Simulation summary

Within HSE06, Ag₅Al₃ (112̄0) (#160) (5.8 Å thin film) is found to have an electronic density of states near the Fermi level (within about 0.2 eV) of 0.214 states/eV per atom.